Computed values

## ordered Mg$_{0.5}$Zn$_{0.5}$O (Pmma), (100) surface plane, 6.4 Å film
HSE12 results
remark: doubtful: it includes the strain energy of another functional's geometry
surface energy: 0.87 J/m2

## CuScOS (P4/nmm), (101) surface plane, 9.9 Å film
HISS results
remark: doubtful: it includes the strain energy of another functional's geometry
surface energy: 0.30 J/m2

## TaNbNi2Al4 (Cm), (010) surface, 3.8 Å film
BEEF-vdW results
remark: doubtful: it includes the strain energy of another functional's geometry
surface energy: 1.67 J/m2

## USbTe (P4/nmm), (100) surface plane, 6.4 Å film
DFT-HSE06 results
remark: doubtful: it includes the strain energy of another functional's geometry
surface energy: 0.82 J/m2

## Rb2CdSbH (P21/m), (010) surface, 9.4 Å film
DFT-HSE06 results
surface energy: 0.27 J/m2

## PbSbO$_{2}$I (Cmcm), (100) surface plane, 8.6 Å film
DFT-PBEsol results
surface energy: 0.51 J/m2

## Pt$_{4}$Rh$_{4}$Ru (I4/mmm), (100) surface plane, 16.3 Å film
DFT-PBEsol results
surface energy: 2.60 J/m2

## Zr$_{2}$O (Pnnm), (110) surface plane, 11.4 Å film
DFT-r2SCAN results
surface energy: 2.08 J/m2